Calculated properties

Crystal; System; Theory; Remark; E⁰ vs. standard hydrogen electrode [V]
aqueous half-reaction [Ir(OH)6]²⁻ + e⁻ ⇌ [Ir(OH)6]³⁻; -; LC-ωPBE-D3(BJ)/SMD//B3LYP-D4 with no outer waters and a literature proton hydration energy; "the same calculation in ωB97M-V/SMD missed its lab check; the method's mean absolute error on like measurements is 0.44 V"; -1.03
the aqueous half-reaction [Fe(NO3)(H2O)5]²⁺ + e⁻ ⇌ [Fe(NO3)(H2O)5]⁺; ligand, in any protonation state: nitrate; ωB97M-V/C-PCM//B3LYP-D4 with no outer waters and a literature proton hydration energy; the same calculation in ωB97M-V/SMD missed its lab check; 2.12
aqueous half-reaction [VO(OH)3] + H2O + e⁻ ⇌ [VO(OH)3(H2O)]⁻; -; PBE0-D3(BJ)/SMD//B3LYP-D4 with 12 explicit outer waters; the method's mean absolute error on like measurements is 0.19 V; 0.31
aqueous half-reaction [Fe(C2H9N2)(OH)(H2O)4]³⁺ + e⁻ ⇌ [Fe(C2H8N2)(H2O)4]²⁺ + H2O; ligand, in any protonation state: ethylenediamine; ωB97M-V/SMD//B3LYP-D4 with no outer waters and a literature proton hydration energy; "this method missed its lab check; the method's mean absolute error on like measurements is 0.49 V"; 1.45
aqueous half-reaction [Co(C4H4O6)(H2O)4]⁺ + e⁻ ⇌ [Co(C4H4O6)(H2O)3] + H2O; ligand, in any protonation state: L-tartrate; LC-ωPBE-D3(BJ)/SMD//B3LYP-D4 with no outer waters and a literature proton hydration energy; "the same calculation in ωB97M-V/SMD missed its lab check; the method's mean absolute error on like measurements is 0.44 V"; 1.75
aqueous half-reaction [CrO3(OH)]⁻ + 2 H2O + 3 H⁺ + 3 e⁻ ⇌ [Cr(OH)4(H2O)2]⁻; -; ωB97M-V/SMD//B3LYP-D4 with 12 explicit outer waters; the method's mean absolute error on like measurements is 0.19 V; 1.38
aqueous half-reaction [Cu(C2O4)2(H2O)]²⁻ + e⁻ ⇌ [Cu(C2O4)2]³⁻ + H2O; ligand, in any protonation state: oxalate; LC-ωPBE-D3(BJ)/SMD//B3LYP-D4 with no outer waters and a literature proton hydration energy; "the same calculation in ωB97M-V/SMD missed its lab check; the method's mean absolute error on like measurements is 0.44 V"; -0.44
aqueous half-reaction [CrO2Cl2(OH)]⁻ + H2O + 3 H⁺ + 3 e⁻ ⇌ [CrCl2(OH)2(H2O)2]⁻; -; PBE0-D3(BJ)/SMD//B3LYP-D4 with 12 explicit outer waters; "the method's mean absolute error on like measurements is 0.19 V; a species often fell apart among outer waters"; 1.62
aqueous half-reaction [SnCl2(OH)2(H2O)2] + 2 H⁺ + 2 e⁻ ⇌ [SnCl2(H2O)2] + 2 H2O; -; ωB97M-V/C-PCM//B3LYP-D4 with no outer waters; the same calculation in ωB97M-V/SMD missed its lab check; 0.46
aqueous half-reaction [Cu(NO2)(H2O)5]⁺ + e⁻ ⇌ [Cu(NO2)(H2O)3] + 2 H2O; ligand, in any protonation state: nitrite; r2SCAN-D4/SMD//B3LYP-D4 with 12 explicit outer waters; the method's mean absolute error on like measurements is 0.30 V; 0.11
aqueous half-reaction [MoCl2(OH)3(H2O)]⁻ + H⁺ + e⁻ ⇌ [MoCl2(OH)2(H2O)2]⁻; -; r2SCAN-D4/SMD//B3LYP-D4 with 12 explicit outer waters; the method's mean absolute error on like measurements is 0.30 V; -0.28
aqueous half-reaction [MoOF3(OH)2]²⁻ + H⁺ + e⁻ ⇌ [MoF3(OH)3]²⁻; -; ωB97M-V/C-PCM//B3LYP-D4 with no outer waters; "the same calculation in ωB97M-V/SMD missed its lab check; a species may have a lower form"; -0.33